DFT results

non-crystalline InGaZnO4, O atom (of a hydroxyl; neighbours Ga at 1.86 Å (which has 4 O), Ga at 1.91 Å (4 O); H at 1.046 Å; 1.05 Å from the defect) at an O vacancy holding two H (charge +2; as one H on metal and a hydroxyl; the missing O was bonded to 1 In, 1 Ga and 1 Zn; nearest metals Zn at 1.9 Å, Ga at 2.0 Å, In at 2.5 Å, Ga at 2.7 Å and Ga at 3.1 Å) by r2SCAN ΔSCF (remark: a learned potential made the glass; without the cell's charged background, about 0.2 eV higher per unit of positive charge) => O 1s core-level shift (CLS) from the mean O binding energy in the pristine film 1.89 eV